DFT results

Compound & Symmetry & Method & Result \\
\hline
HfIr$_2$Mg & P4/mmm & DFT (r2SCAN) & nearest neighbours (Mg–Ir) 2.75 Å; nearest neighbours (Hf–Ir) 2.76 Å \\
MgSi$_2$SrZn & I$\bar{4}$m2 & DFT (r2SCAN) & nearest neighbours (Si–Si) 2.41 Å; nearest neighbours (Mg–Si) 2.64 Å; nearest neighbours (Zn–Si) 2.64 Å; nearest neighbours (Sr–Si) 3.33 Å \\
rubidium tetrafluoroaluminate & Pmmn & DFT (r2SCAN) & nearest neighbours (Al–F) 1.76 Å; nearest neighbours (Rb–F) 2.87 Å \\
Ba$_3$LiO$_9$Pu$_2$ & Cm & DFT (r2SCAN) & nearest neighbours (Pu–O) 1.98 Å; nearest neighbours (Li–O) 2.10 Å; nearest neighbours (Ba–O) 2.80 Å \\
ordered NbSe$_{1.5}$S$_{0.5}$ & P3m1 & r2SCAN+rVV10 & nearest neighbours (Nb–S) 2.49 Å; nearest neighbours (Nb–Se) 2.60 Å \\
beta-moly disilicide & - & DFT (r2SCAN) & nearest neighbours (Si–Si) 2.55 Å; nearest neighbours (Mo–Si) 2.57 Å \\
MgZr4Cu & P4/mmm & DFT (r2SCAN) & nearest neighbours (Zr–Cu) 2.84 Å; nearest neighbours (Zr–Zr) 3.14 Å; nearest neighbours (Mg–Mg) 3.17 Å \\
Mn$_2$Se$_2$Te & Immm & DFT (r2SCAN) & nearest neighbours (Mn–Se) 2.56 Å; nearest neighbours (Mn–Te) 2.79 Å \\
In3O2F5 & Pnma & DFT (r2SCAN) & nearest neighbours (In–F) 2.10 Å; nearest neighbours (In–O) 2.13 Å \\
AgInNi$_4$ & F$\bar{4}$3m & DFT (r2SCAN) & nearest neighbours (Ni–Ni) 2.40 Å; nearest neighbours (Ni–Ag) 2.82 Å; nearest neighbours (Ni–In) 2.82 Å \\
LaY14Sc & P4/mmm & DFT (r2SCAN) & nearest neighbours (Y–Sc) 3.56 Å; nearest neighbours (Y–Y) 3.57 Å; nearest neighbours (La–Y) 3.62 Å \\
marcasite-type ruthenium diantimonide & Pnnm & DFT (r2SCAN) & nearest neighbours (Ru–Sb) 2.64 Å \\
C$_{13}$H$_{19}$F$_2$NO$_5$ & P$\bar{1}$ & r2SCAN+rVV10 & nearest neighbours (H–N) 1.01 Å; nearest neighbours (H–O) 1.01 Å; nearest neighbours (C–H) 1.08 Å; nearest neighbours (C–O) 1.21 Å; nearest neighbours (C–C) 1.36 Å; nearest neighbours (C–F) 1.37 Å \\
IrPtW & Imm2 & DFT (r2SCAN) & nearest neighbours (W–Ir) 2.72 Å; nearest neighbours (Ir–Pt) 2.73 Å \\
FeOSeSr & Pnma & DFT (r2SCAN) & nearest neighbours (Fe–O) 1.89 Å; nearest neighbours (Sr–O) 2.47 Å; nearest neighbours (Fe–Se) 2.59 Å \\
As$_3$K$_4$ & Cmcm & r2SCAN+rVV10 & nearest neighbours (As–As) 2.41 Å; nearest neighbours (K–As) 3.37 Å \\